First-principles data

orthorhombic BaCaMgAs2 (barium calcium magnesium arsenide) (Cmc2_1, No. 36), CB electrons
functional: r²SCAN + spin-orbit coupling
remark: The undoped crystal's own electrons and holes change the coefficient by 10 μV/K or more up to 10¹⁸ per cm³ at 900 K, and the second set's often at heavier doping and lower temperature too. Those values hang on the gap, and on giving electrons and holes the same relaxation time. r2SCAN usually makes a gap too narrow. HSE06 gives these bands a gap of 1.19 eV
maximum PF/τ at 300 K with a Seebeck coefficient of at least 100 μV/K in magnitude: 3.7 ×10¹⁰ W/(m K² s)
maximum PF/τ at 600 K with a Seebeck coefficient of at least 100 μV/K in magnitude: 11 ×10¹⁰ W/(m K² s)
maximum PF/τ at 900 K with a Seebeck coefficient of at least 100 μV/K in magnitude: 28 ×10¹⁰ W/(m K² s)